## CrTi(PO4)3 [P1]
r2SCAN+U results
effective density of valence states at 300 K: 1.2e+20 per cm³
distance to the next valence band of its spin: 0.01 eV
distance to the valence top of the other spin: 0.12 eV

## FeCr2TiO6 [P1]
r2SCAN+U results
effective density of valence states at 300 K: 1.4e+21 per cm³
distance to the next valence band of its spin: 0.99 eV
distance to the valence top of the other spin: 1.22 eV

## CuGaCrO4 [P4122]
r2SCAN+U results
effective density of valence states at 300 K: 5.3e+20 per cm³
distance to the next valence band of its spin: 0.00 eV
distance to the valence top of the other spin: 0.57 eV

## C12H25Cl3CuN4 [R3]
r2SCAN+rVV10 results
effective density of valence states at 300 K: 5e+20 per cm³
distance to the next valence band of its spin: 0.45 eV
distance to the valence top of the other spin: 0.15 eV

## Cs2SrU3S8 [R3m]
r2SCAN+rVV10 results
effective density of valence states at 300 K: 3.5e+20 per cm³
distance to the next valence band of its spin: 0.00 eV
distance to the valence top of the other spin: 1.76 eV

## AcCuIO6 [C2]
r2SCAN results
effective density of valence states at 300 K: 4.1e+20 per cm³
distance to the next valence band of its spin: 1.03 eV
distance to the valence top of the other spin: 0.54 eV

## LiCeTiO4 [P4/nmm]
r2SCAN+U results
effective density of valence states at 300 K: 1.2e+20 per cm³
distance to the next valence band of its spin: 0.04 eV
distance to the valence top of the other spin: 2.94 eV

## CsTlUBr6 [P-31c]
r2SCAN+U results
effective density of valence states at 300 K: 1.6e+20 per cm³
distance to the next valence band of its spin: 0.00 eV
distance to the valence top of the other spin: 0.68 eV

## RbYVBr6 [P-31c]
r2SCAN+U+rVV10 results
effective density of valence states at 300 K: 1.7e+21 per cm³
distance to the next valence band of its spin: 0.00 eV
distance to the valence top of the other spin: 1.64 eV

## Pu2NBr3 [C2/m]
r2SCAN+rVV10 results
effective density of valence states at 300 K: 2.8e+20 per cm³
distance to the next valence band of its spin: 0.01 eV
distance to the valence top of the other spin: 2.10 eV

## TlAgCoCl4 [I-4]
r2SCAN+U+rVV10 results
effective density of valence states at 300 K: 7.4e+19 per cm³
distance to the next valence band of its spin: 0.20 eV
distance to the valence top of the other spin: 0.06 eV

## Na2YbMoO4(PO4) [Ibca]
r2SCAN results
effective density of valence states at 300 K: 1.5e+21 per cm³
distance to the next valence band of its spin: 0.00 eV
distance to the valence top of the other spin: 0.35 eV

## RaNiAtO6 [C2]
r2SCAN+U results
effective density of valence states at 300 K: 1.9e+20 per cm³
distance to the next valence band of its spin: 0.77 eV
distance to the valence top of the other spin: 0.60 eV

## Au2Am(SO4)4 [C2/m]
r2SCAN results
effective density of valence states at 300 K: 2.7e+20 per cm³
distance to the next valence band of its spin: 0.32 eV
distance to the valence top of the other spin: 1.52 eV

## Sn3MoF9 [Cc]
r2SCAN+U results
effective density of valence states at 300 K: 4.5e+20 per cm³
distance to the next valence band of its spin: 0.00 eV
distance to the valence top of the other spin: 0.62 eV

## Mn5Si3O12 [I41/a]
r2SCAN+U results
effective density of valence states at 300 K: 3.8e+20 per cm³
distance to the next valence band of its spin: 0.00 eV
distance to the valence top of the other spin: 1.61 eV

## Tl2Ce2MnSe6 [C2/m]
r2SCAN+rVV10 results
effective density of valence states at 300 K: 2.4e+20 per cm³
distance to the next valence band of its spin: 0.00 eV
distance to the valence top of the other spin: 0.18 eV

## Co7(TeO3)4Br6 [C2/c]
r2SCAN+U results
effective density of valence states at 300 K: 4.2e+20 per cm³
distance to the next valence band of its spin: 0.00 eV
distance to the valence top of the other spin: 0.02 eV

## ZnV2O4 [P1]
r2SCAN+U results
effective density of valence states at 300 K: 2.9e+20 per cm³
distance to the next valence band of its spin: 0.05 eV
distance to the valence top of the other spin: 0.13 eV

## MgAl2VO6 [P1]
r2SCAN+U results
effective density of valence states at 300 K: 1.1e+21 per cm³
distance to the next valence band of its spin: 1.35 eV
distance to the valence top of the other spin: 1.38 eV

## MgPaBr6 [C2/m]
r2SCAN+rVV10 results
effective density of valence states at 300 K: 2.6e+21 per cm³
distance to the next valence band of its spin: 1.96 eV
distance to the valence top of the other spin: 1.99 eV

## TlCuRuCl6 [P21]
r2SCAN+rVV10 results
effective density of valence states at 300 K: 2.7e+20 per cm³
distance to the next valence band of its spin: 0.00 eV
distance to the valence top of the other spin: 0.35 eV

## Mg30ZnMnO32 [P4/mmm]
r2SCAN+U results
effective density of valence states at 300 K: 1.9e+20 per cm³
distance to the next valence band of its spin: 0.06 eV
distance to the valence top of the other spin: 1.81 eV

## K3Tl3MnBr8 [R-3m]
r2SCAN+U+rVV10 results
effective density of valence states at 300 K: 2.7e+19 per cm³
distance to the next valence band of its spin: 0.13 eV
distance to the valence top of the other spin: 0.02 eV

## ErCrO4 [I4122]
r2SCAN+U results
effective density of valence states at 300 K: 5.2e+20 per cm³
distance to the next valence band of its spin: 0.00 eV
distance to the valence top of the other spin: 2.08 eV

## BaAgPuSe3 [Cmcm]
r2SCAN+rVV10 results
effective density of valence states at 300 K: 1.2e+19 per cm³
distance to the next valence band of its spin: 0.28 eV
distance to the valence top of the other spin: 1.04 eV

## Eu2InSbO7 [Imma]
r2SCAN results
effective density of valence states at 300 K: 1e+20 per cm³
distance to the next valence band of its spin: 0.07 eV
distance to the valence top of the other spin: 0.20 eV

## C24H16Cl2CuN2O4 [P-1]
r2SCAN+rVV10 results
effective density of valence states at 300 K: 9.8e+20 per cm³
distance to the next valence band of its spin: 0.57 eV
distance to the valence top of the other spin: 0.49 eV

## NaSr2PuO6 [P21/c]
r2SCAN results
effective density of valence states at 300 K: 3e+20 per cm³
distance to the next valence band of its spin: 0.00 eV
distance to the valence top of the other spin: 0.12 eV

## Na6Ni3MnSb2O12 [P2]
r2SCAN+U results
effective density of valence states at 300 K: 6.6e+20 per cm³
distance to the next valence band of its spin: 0.00 eV
distance to the valence top of the other spin: 1.20 eV

## Ga2V3O8 [C2/c]
r2SCAN+U results
effective density of valence states at 300 K: 8.6e+19 per cm³
distance to the next valence band of its spin: 0.23 eV
distance to the valence top of the other spin: 0.09 eV

## Eu(H2PO4)2·H2O [P-1]
r2SCAN+rVV10 results
effective density of valence states at 300 K: 7.1e+21 per cm³
distance to the next valence band of its spin: 0.00 eV